First-principles data

r2SCAN gives cubic SbF3 in Fm-3m, no. 225 a density of 6.750 g/cm³, a mean distance to the nearest neighbour of 2.426 Å, a lattice constant a of 5.603 Å and a mean distance from the Sb site to its 8 nearest neighbours of 2.426 Å. Measurements on SbF3 (Ama2) find a density of 4.38 g/cm³.